Calculated properties

trigonal YLi2NaP2 (space group P-3m1)
functional: mBEEF
energy of formation: -1.1 eV per atom

monoclinic BiIn2SbTe4 (space group P2/m)
functional: SOGGA
energy of formation: -0.2 eV per atom

orthorhombic ordered Rb0.6K0.4I (space group Immm)
functional: r2SCAN+D3(BJ)-ATM
energy of formation: -1.8 eV per atom

tetragonal ordered Pd2Si0.75Ge0.25 (space group I4mm)
functional: DFT-PBEsol
energy of formation: -0.6 eV per atom

orthorhombic ordered Sc0.6In0.2Ga0.2N (space group Imm2)
functional: DFT (LDA)
remark: doubtful: it includes the strain energy of another functional's geometry
energy of formation: -1.4 eV per atom

monoclinic InK2CsCl4 (space group P2/m)
functional: DFT-PBEsol
energy of formation: -1.7 eV per atom

monoclinic In5Cu2Sr (space group C2/m)
functional: DFT-r2SCAN
energy of formation: -0.3 eV per atom

monoclinic NbMg5O6 (space group C2/m)
functional: r2SCAN+D3(BJ)-ATM
energy of formation: -2.5 eV per atom

orthorhombic Rh5CoMoGe (space group Pmmm)
functional: PET-OMat-S (machine-learned potential)
energy of formation: -0.2 eV per atom

rhombohedral Nb3C2 (space group R3m)
functional: DFT-HSE06
remark: doubtful: it includes the strain energy of another functional's geometry
energy of formation: -0.6 eV per atom

orthorhombic AlZr2Si2 (space group Immm)
functional: DFT-r2SCAN
energy of formation: -0.8 eV per atom

orthorhombic Ga5N2As3 (space group Imm2)
functional: DFT-r2SCAN
energy of formation: -0.3 eV per atom

tetragonal ZnTiMg (space group P4/nmm)
functional: MACE-MPA-0 (machine-learned potential)
remark: doubtful: it relaxed to a cell whose proportions differ from the given one's by over 8%
energy of formation: -0.1 eV per atom

trigonal magnesium orthotitanate (Mg2TiO4) (space group P-3m1)
functional: MACE-MPA-0 (machine-learned potential)
energy of formation: -2.9 eV per atom
experiment: Mg2TiO4 (Fd-3m): formation enthalpy = -2164 kJ/mol, or -3.2041 eV/atom (298 K)

cubic BaPO3 (space group Fm-3m)
functional: SevenNet-l3i5 (machine-learned potential)
energy of formation: -1.9 eV per atom

monoclinic ordered Pb2CdSe2.5S0.5 (space group C2/m)
functional: DFT-PBEsol
remark: doubtful: it relaxed to a cell whose proportions differ from the given one's by over 8%
energy of formation: -0.5 eV per atom